Computed values

- Ru (0001), bare, reaction [C6H8]H* + RuO4 → [C6H8]ORuO2(OH)* at a full inhibitor layer of 1-hexyne (bound by BuCCH → C6H9* + ½ H2; 6.3 per nm²), 10 Pa gas pressure, 1.57 nm² cell: transition-state theory on rev-vdW-DF2//r2SCAN+rVV10 (remark: not checked against measurements; an unconfirmed saddle; the adsorbed precursor is ionized, so this holds only at about one per cell; with estimated vibrations) log10(net TOF / s⁻¹) at 150 °C, without competing reactions -6.4, log10(net TOF / s⁻¹) at 250 °C, without competing reactions -5.3, log10(net TOF / s⁻¹) at 350 °C, without competing reactions -4.6
- W (110), bare, H2O adsorbed on a full inhibitor layer of pyrrole (bound by pyrrole → C4H4N* + ½ H2; 4.7 per nm²), lateral cell area: 1.48 nm²: optB88-vdW//r2SCAN+rVV10 (remark: r2SCAN+rVV10 missed its lab check on layers' densities and losses) ΔE$_{ads}$ for the molecularly adsorbed state (negative = stable) -0.47 eV
- fluorine-functionalized amorphous HfO$_{2}$ at a coverage of 6.7 F/nm², reaction [C2H6N]* + MoCl5 → Cl* + [C2H6N]MoCl4 at a full inhibitor layer of (dimethylamino)trimethylsilane (bound by SiMe3(NMe2) + F* → C2H6N* + SiC3H9F; 2.5 per nm²), 10 Pa gas pressure, 1.19 nm² cell: transition-state theory on rev-vdW-DF2//r2SCAN+rVV10 (remark: not checked against measurements; an unconfirmed saddle; in the adsorbed product the ligand only bridges to the surface; one patch of a glass that a learned potential made; other bonds change too; the slab has a lower form; with estimated vibrations) log10(net TOF / s⁻¹) at 250 °C, without competing reactions -3.5, log10(net TOF / s⁻¹) at 400 °C, without competing reactions -3.0, log10(net TOF / s⁻¹) at 550 °C, without competing reactions -2.8
- alpha-cristobalite SiO$_{2}$(101) with 4.9 surface Si-H sites/nm², reaction Ru(PhEt)(Et-chd) → Ru(PhEt)* + Et-chd (with further changes of bonds; Ru(PhEt)(Et-chd) = (1-ethyl-1,4-cyclohexadiene)(ethylbenzene)ruthenium), 10 Pa gas pressure, 1.63 nm² cell: transition-state theory on ωB97M-V//r2SCAN+rVV10 (remark: r2SCAN+rVV10 missed its lab check on sticking probabilities; a lower path may exist; an upper limit; from a constrained structure, not a true saddle; other bonds change too; with estimated vibrations) log10(net TOF / s⁻¹) at 150 °C, without competing reactions -9.5, log10(net TOF / s⁻¹) at 250 °C, without competing reactions -7.8, log10(net TOF / s⁻¹) at 350 °C, without competing reactions -6.6, log10(net TOF / s⁻¹) at 450 °C, without competing reactions -5.7